We ran r²SCAN on CuGaSi2As4 (I-4) and found that its V/N is 21.0 Å^3/atom.
We ran r²SCAN on O29Sc6Si10 (P-1) and found that its V/N is 11.4 Å^3/atom.
We ran r2SCAN+rVV10 on ZnGa4Sb4Te (P1) and found that its V/N is 28.5 Å^3/atom.
When Cu3S2Tl (C2/m) is calculated with r²SCAN, the V/N is 18.0 Å^3/atom.